Simulation summary

r²SCAN predicts that TiCu2Al (Fm-3m) (-3% uniaxial strain along [110]) has a density of 6.336 g/cm³, a mean distance to the nearest neighbour of 2.559 Å, a shortest distance from Cu to its first shell of neighbours of 2.556 Å, a longest distance from Cu to its first shell of neighbours of 2.608 Å and a mean transverse strain of 1.024 %.